crystal  symmetry  case  functional  remark  result
NaCa3RuO6  R-3c  Ir substituting for Ru, 1 in 4  r2SCAN  not the ground state; doubtful  substitution energy E_sub 1.30 eV
monoclinic InGaN2  No. 9  neutral Cu_i defect, 32 atoms/cell  r2SCAN  -  largest host-atom relaxation distance 0.615 Å
monoclinic Rh3Ni7  No. 12  (110) facet, 13.8 Å thin film  PBEsol  -  workfunction 4.90 eV
orthorhombic In2STe2  No. 44  (100) facet, 8.7 Å thin film  PET-OMAD-S (machine-learned potential)  -  surface formation energy 0.33 J/m^2
Zr2MnRh  -  (110) thin film, approximately 11 Å thick, with Ni on the outermost Mn sites  HSE06  -  computed bandgap 0.00 eV
tetragonal PtCu6Zn  No. 123  neutral V_Cu defect (site 2 of 2), 32-atom supercell, referenced to the pure elements  HSE06  doubtful: it includes the strain energy of another functional's geometry  defect formation energy 1.01 eV
monoclinic Ag2Cd4Tl2S7Cl  No. 8  widely separated impurity pair  MACE-MPA-0 (machine-learned potential)  -  energy change ΔE on forming the pair from isolated defects 0.006 eV
tetragonal TaPt  No. 129  -  r2SCAN  -  lattice parameter along the a axis 3.344 Å; unit-cell edge length c 5.975 Å
trigonal BaAlP2O8  No. 164  neutral H_i defect, 36 atoms/cell  WC  -  N(E) within ~0.4 eV of EF 0.415 states/eV per atom
rhombohedral Rh2AgSn4  No. 166  (10-11) facet, 10.9 Å thin film  TM  -  N(E) within ~0.2 eV of EF 0.644 states/eV per atom
SrIr2As2  I4/mmm  Sn substituting for As, 1 in 10  r2SCAN  -  N(E) within ~0.4 eV of EF 0.385 states/eV per atom
rhombohedral YInSe3  No. 148  neutral V_In defect, 30 atoms/cell  HSE06  -  computed maximum gap around the Fermi energy 1.381 eV; computed occupied-unoccupied gap 0.000 eV; total magnetization of the cell 3 μB; largest atomic spin magnetic moment 0.307 μB
tetragonal Ga4Si2SeS  No. 82  -  r2SCAN  doubtful  hole effective mass (harmonic mean over directions) 0.240 m_0
orthorhombic CsRbPdS2  No. 44  neutral V_Pd defect, 35-atom supercell, referenced to the pure elements  r2SCAN  -  defect formation energy 2.80 eV
tetragonal BaPdGe3  No. 107  (100) facet, 6.8 Å thin film  r2SCAN  -  surface formation energy 0.75 J/m^2
monoclinic CrRu5  No. 8  (010) facet, 8.0 Å thin film  r2SCAN  -  workfunction 4.33 eV
cubic Ca6Ag16N  No. 229  neutral V_Ag defect (6-fold site), 46-atom supercell, referenced to the pure elements  r2SCAN  -  defect formation energy 0.72 eV
tetragonal AuCu2In  No. 119  neutral V_Au defect, 36-atom supercell, referenced to the pure elements  optPBE-vdW  doubtful: it includes the strain energy of another functional's geometry  defect formation energy 0.53 eV
monoclinic Ta4Se3S5  No. 8  -  r2SCAN+D3(BJ)  -  ΔHf -1.13 eV atom⁻¹
YNiCuZn  R3m  (11-20) surface, 6.2 Å film  HSE06  -  workfunction 3.86 eV
rhombohedral Hf4Te3SeH4I4  No. 160  -  MACE-MPA-0+D3(BJ) (machine-learned potential)  -  c44 12.62 GPa; frequency of the highest optical mode at Γ in the computed cell 1104 cm⁻¹; mixing enthalpy with respect to R3m HfTeHI and R3m HfSeHI 3.177 meV per atom; VRH Poisson's ratio 0.205
monoclinic InAl3P4  No. 8  (010) facet, 9.8 Å thin film  r2SCAN+D4  -  valence band maximum below the vacuum level 5.83 eV
tetragonal KTlCl4  No. 88  (001) facet, 7.5 Å thin film  mBEEF  -  E_vac − E_CBM 5.03 eV
trigonal CoPd4Ni3  No. 156  (11-20) facet, 6.6 Å thin film  PBEsol  -  net magnetization 0.66 μB per atom
Mg4TeSeCl4  C2/m  -  r2SCAN+D3(BJ)  -  hole effective mass (harmonic mean over directions) 0.411 m_0; G_Hill 19.16 GPa; aggregate Young's modulus Y (VRH) 47.68 GPa; mixing enthalpy with respect to P-3m1 Mg2TeCl2 and P-3m1 Mg2SeCl2 14.65 meV per atom; VRH Poisson's ratio 0.244
tetragonal YRu4P2  No. 136  (001) facet, 7.5 Å thin film  PET-MAD-S 1.6 (machine-learned potential)  -  surface formation energy 2.35 J/m^2
tetragonal Ca2LaNi  No. 99  (110) facet, 10.0 Å thin film  r2SCAN  -  N(E) within ~0.2 eV of EF 0.964 states/eV per atom
trigonal AsSCl  No. 156  -  rVV10  -  lattice parameter along the a axis 3.674 Å; unit-cell edge length c 5.916 Å; mass per unit volume 3.420 g/cm³; average nearest-neighbor distance 2.590 Å; S–neighbour distance averaged over the 3 closest atoms 2.513 Å
monoclinic Co3Ni5  No. 10  -  HSE06  -  computed bandgap 0.00 eV
orthorhombic CoC4N2H4Cl2  No. 65  nanosheet, number of layers: 3  HISS  -  E_vac − E_CBM 3.86 eV
AlB2-type ZrB2  -  Rh_Zr defect, 1 of 8 replaced  r2SCAN  -  substitution energy E_sub 4.38 eV
monoclinic Mg2YGa4  No. 15  (001) facet, 14.4 Å thin film  PET-OMat-S (machine-learned potential)  -  surface formation energy 0.80 J/m^2